With HSE06-D3(BJ)//r2SCAN+rVV10 with a ωB97M-V cluster correction, we obtain for the reaction O-AlMe2* + Me2NNH2 → O-AlMe(NHNMe2)* + CH4 (co-reactant's ligand exchange; following O-H* + AlMe3 → O-AlMe2* + CH4; the grafted Al is bonded to one O and one OH of the surface) on hydroxylated α-cristobalite SiO2(101) (single silanols, 4.9 OH/nm²) (1.63 nm² cell) (remark: not checked against measurements; includes a rearrangement of the surface) an adsorption energy E_ads of the reactant (negative = exothermic) of -1.14 eV. Calculations on the etch step (*Ge)2(*GeF)GeF + NH3(g) → (*Ge)2(*GeF)Ge(NH2) + HF(g) (NH3 replacing F) on germanium (100) surface in the 2×1 reconstruction with one fluorine atom at each end of every dimer (1.28 nm² cell) with HSE06-D3(BJ)//r2SCAN+rVV10 (remark: not checked against measurements) yield an adsorption energy E_ads before reaction (negative = exothermic) of -0.80 eV, a net energy change from isolated reactants to isolated products of 0.15 eV, a reaction energy ΔE at the most favourable site found (isolated reactants to isolated products) of 0.09 eV, a ΔE (separated reactants → adsorbed products) of -0.42 eV and a desorption energy of the gas-phase product of 0.57 eV. Calculations on the reaction Al(CH3)3(g) → Al(CH3)2* + CH3* (dissociative adsorption; Al(CH3)2 goes to the Si rest atom and CH3 to the Si adatom) at an adatom and the nearest rest atom (bare Si and bare Si) on clean adatom-covered Si(111)-(2×2) surface (1.54 nm² cell) with RPBE//r2SCAN+rVV10 (remark: not checked against measurements) yield an E_ads before reaction (negative = bound) of -0.30 eV and a reaction energy relative to the separated reactants of -1.46 eV.